With r2SCAN, we obtain for MgHgZn2Te4 (No. 156) a cell length a of 4.450 Å and a c-axis lattice parameter of 14.72 Å.

Calculations on the Cd_Sc defect in ScIn2AlN4 (No. 38) (1 out of 4) with r2SCAN yield a cell length a of 3.404 Å, a cell length b of 6.902 Å, a c-axis lattice parameter of 9.532 Å, a doped-site bond distance d_avg, averaged over the 4 nearest neighbours of 2.212 Å and a per-atom volume change ΔV/V0 of 0.833 %.

Calculations on the Na_Nb defect in rock-salt niobium carbide (1 out of 16) with r2SCAN yield a cell length a of 4.487 Å, a doped-site bond distance d_avg, averaged over the 6 nearest neighbours of 2.302 Å and a per-atom volume change ΔV/V0 of 0.382 %.

Calculations on TiHg (No. 123) with r2SCAN yield a cell length a of 2.997 Å, a c-axis lattice parameter of 4.133 Å, a density of 11.11 g/cm³, a mean nearest-neighbor separation of 2.960 Å and a minimum distance between any two atoms of 2.960 Å. Experiment gives TiHg (P4/mmm) a = 3.01 Å (L1_0).

Calculations on CeCu2Si2 (I4/mmm) with r2SCAN yield a cell length a of 4.066 Å and a c-axis lattice parameter of 9.748 Å. As measured, it has a = 4.105, c = 9.933 Å (ThCr2Si2 type).

Calculations on Zn substituting for Pt in Mg5Rh4Pt (P4/mmm) (1 in 4) with r2SCAN yield a cell length a of 3.115 Å, a c-axis lattice parameter of 15.39 Å, a doped-site bond distance d_avg, averaged over the 8 nearest neighbours of 2.780 Å and a per-atom volume change ΔV/V0 of 0.491 %.

With r2SCAN, we obtain for Ge substituting for Bi (site 2 of 2) in rhombohedral BaBiO3 (R-3) (1 in 6) a cell length a of 6.069 Å, a c-axis lattice parameter of 14.83 Å, a doped-site bond distance d_avg, averaged over the 6 nearest neighbours of 1.943 Å and a per-atom volume change ΔV/V0 of -4.891 %.

Calculations on the As_O defect (site 3 of 4) in CaGa4O7 (No. 15) (1 out of 14) with r2SCAN yield a cell length a of 13.20 Å, a cell length b of 9.291 Å, a c-axis lattice parameter of 5.761 Å, a doped-site bond distance d_avg, averaged over the 2 nearest neighbours of 2.349 Å and a per-atom volume change ΔV/V0 of 3.908 %.